Calculations on a Sn-on-Ga substitution (Sn_Ga) in tetragonal CrPt₆Ga [P4/mmm, No. 123] (substitution level 1/4) with DFT-r2SCAN yield a substitutional energy of 0.43 eV. Calculations on a (110)-oriented surface of tetragonal Ti₂Pd₂GaBi [I-42d, No. 122] (8.6 Å slab) with r2SCAN+D3(BJ) (remark: doubtful: the gap is so narrow that the bands may be crossed or inverted) yield a calculated Eg^dir of 0.092 eV. With DFT-r2SCAN, we obtain for the (11-20) surface of AuPd2InSn2 [P-3m1] (6.8 Å film) an E_surf of 0.67 J/m^2. With DFT-HSE06, we obtain for a S-on-F substitution (S_F) in rhombohedral SrMnF₆ [R-3m, No. 166] (substitution level 1/24) (remark: doubtful: the run may have ended in a false, metastable or unconverged electronic or spin state) a calculated largest gap near EF of 2.471 eV, a calculated energy gap between occupied and unoccupied states of 2.471 eV and a total spin moment ms of the cell of 13 Bohr magnetons. Calculations on a (010)-oriented surface of monoclinic Y₄N₂Te₃ [C2/m, No. 12] (4.0 Å slab) with DFT-HSE06 yield a calculated bandgap of 2.92 eV. Calculations on MgCdZn4S6 [Cm] with DFT-PBEsol yield an orientationally averaged electronic relative permittivity εr,∞ of 5.671 and a static refractive index n(0) averaged over directions of 2.381. Calculations on rhombohedral RuPt₂Al₄ [R-3m, No. 166] with PBEsol+DMFT yield a largest long-lived d-shell local moment in the paramagnetic state of 0.050 Bohr magnetons, a largest instantaneous d-shell moment m_inst of 1.370 Bohr magnetons and a QP mass enhancement of 1.053. With r2SCAN+D3(BJ)-ATM, we obtain for a (010)-oriented surface of orthorhombic ordered Mg₀.₅Zn₀.₅Te [Pna2₁, No. 33] (17.7 Å slab) an ionisation energy of 5.77 eV. Calculations on a Si-on-Sn substitution (Si_Sn) in orthorhombic Ca₂SnO₄ [Pbam, No. 55] (substitution level 1/4) with r2SCAN+rVV10 yield a substitutional energy of -1.78 eV. With PBEsol+U, we obtain for an Y-on-Sr substitution (Y_Sr) in double perovskite Sr₂GdNbO₆ (x_Y = 25%) a largest local magnetic moment (spin contribution) of 6.880 Bohr magnetons. With PET-MAD-S 1.6 (machine-learned potential), we obtain for PdPbF6 [R-3m] (remark: without LO-TO splitting) an ω_max(Γ) of 558 cm^-1. With DFT-r2SCAN, we obtain for a Mg-on-Al substitution (Mg_Al) (3-fold site) in hexagonal BaSr₄InAl₅ [P-6m2, No. 187] (substitution level 1/20) a unit cell dimension a of 5.966 angstrom, a c of 10.91 angstrom, a mean dopant–neighbour distance over the 3 closest atoms of 2.809 angstrom and a change in cell volume per atom of 1.217 %.